Task: estimate the DFT (PBEsol) result for Mg2Mo4NiRh5 in I4/mmm (+2% biaxial strain in the (001) plane) (remark: doubtful).
Answer: strain-induced change in total energy 11.62 meV/atom

Q: What does vdW-DF2 give for TaNbAs2 in No. 44 (+2.4% biaxial strain in the (001) plane, other dimensions held)?
A: The strain-induced change in total energy is 21.26 meV/atom and the mean in-plane stress σ_∥ (positive = tensile) is 7.167 GPa.

Q: What does r2SCAN+D3(BJ) give for GaAlPSb in No. 156 (+1.12% shear strain between [0001] and [11-20])?
A: The strain-induced change in total energy is 0.276 meV/atom and the τ_shear is 0.328 GPa.

Q: What does r2SCAN meta-GGA give for SiSn in No. 186 (+2% biaxial strain in the (0001) plane)?
A: The strain-induced change in total energy is 10.09 meV/atom and the mean in-plane stress σ_∥ (positive = tensile) is 2.879 GPa.